Computed values

Compound; Symmetry; Method; Result
CdCuO4Pt; P2/m; HSE06 hybrid DFT; computed bandgap 1.4 eV
HgIn4S6; C2/m; r2SCAN+rVV10; bulk modulus B0 63 GPa
LiBeAlO3; R3m; r2SCAN meta-GGA; magnetic moment per atom 0.0 μ_B/atom
CoFe3Si4; P3; r2SCAN, harmonic; "min. optical phonon freq. at Γ (DFT-r2SCAN, neg. if imag.) -187 cm^-1; largest vibrational wavenumber at the Brillouin-zone centre (r2SCAN, LO shift omitted) 469 cm^-1; r2SCAN frequency of the softest cell-doubling mode (imaginary shown as negative) -197 cm^-1; phonon ω_min (r2SCAN, negative if imaginary, else 0) -197 cm^-1; highest lattice vibrational frequency from the r2SCAN meta-GGA 475 cm^-1"